Calculated properties

According to HSEsol, a neutral Ni vacancy in UNi4Zn (F-43m) (24-atom cell) has a density of states within about 0.4 eV of the Fermi level of 0.639 states/eV per atom.
According to LDA, neutral interstitial C in V5P3 (P6_3/mcm, no. 193) (32-atom simulation cell) has a density of states within about 0.4 eV of the Fermi level of 0.877 states/eV per atom.
At the rVV10 level, P at the S position (site 1 of 4) in Hf3Zr2S8Te2 (P-3m1, no. 164) (on 1 of 32 sublattice sites) shows a density of states within about 0.4 eV of the Fermi level of 0.208 states/eV per atom.
At the HSE06 level, Mg2NiAg (P4/mmm, no. 123) shows a density of states within about 0.4 eV of the Fermi level of 0.328 states/eV per atom.
At the PBEsol level, F at the B position (9-fold site) in Nb3B4 (C2/m, no. 12) (on 1 of 20 sublattice sites) shows a density of states within about 0.4 eV of the Fermi level of 0.300 states/eV per atom.
At the optB88-vdW level, a neutral Au vacancy (site 1 of 4) in AuInSn (Cm, no. 8) (36-atom simulation cell) shows a density of states within about 0.4 eV of the Fermi level of 0.406 states/eV per atom.
At the r²SCAN level, Ti at the Hf position (next to 10 Hf and 2 In) in Hf5In (P-62m, no. 189) (on 1 of 30 sublattice sites) shows a density of states within about 0.4 eV of the Fermi level of 0.743 states/eV per atom.
According to PBEsol, Pb at the In position (site 7 of 7) in In7AsSb6 (Cm, no. 8) (on 1 of 21 sublattice sites) has a density of states within about 0.4 eV of the Fermi level of 0.105 states/eV per atom.
At the HSE12s level, Si at the Al position (site 1 of 3) in AgAl5 (P-3m1, no. 164) (on 1 of 20 sublattice sites) shows a density of states within about 0.4 eV of the Fermi level of 0.343 states/eV per atom.
At the LDA level, a neutral Y interstitial in Y3PtAuAgIn3 (P3) (27-atom cell) shows a density of states within about 0.4 eV of the Fermi level of 0.471 states/eV per atom.
At the r²SCAN level, Fe at the Zr position in 1T-zirconium(IV) telluride (on 1 of 9 sublattice sites) shows a density of states within about 0.4 eV of the Fermi level of 0.311 states/eV per atom, a spin polarisation near the Fermi level of 2.60 %, a net spin moment of the cell of 4.393 μB and a largest spin moment on one atom of 3.602 μB.
According to HSE06, Cd at the Ca position (next to 3 Ca, 1 Mg and 12 Pd) in Ca3MgPd8 (R3m, no. 160) (on 1 of 12 sublattice sites) (remark: doubtful) has a density of states within about 0.4 eV of the Fermi level of 0.412 states/eV per atom.
At the HSE06 level, O at the N position in Y9In3N2 (P-3m1, no. 164) (on 1 of 4 sublattice sites) shows a density of states within about 0.4 eV of the Fermi level of 0.649 states/eV per atom.
At the r2SCAN+SOC level, Au at the Sn position in Ti2Sn (P6_3/mmc, no. 194) (on 1 of 12 sublattice sites) shows a density of states within about 0.4 eV of the Fermi level of 0.876 states/eV per atom.
According to vdW-DF2, Lu at the La position (8-fold site) in La3Pd2Sn4 (C2/m, no. 12) (on 1 of 12 sublattice sites) has a density of states within about 0.4 eV of the Fermi level of 0.588 states/eV per atom.
According to r²SCAN, Hf at the Zr position in ZrTi2NiSi4 (Pm, no. 6) (on 1 of 4 sublattice sites) has a density of states within about 0.4 eV of the Fermi level of 0.543 states/eV per atom.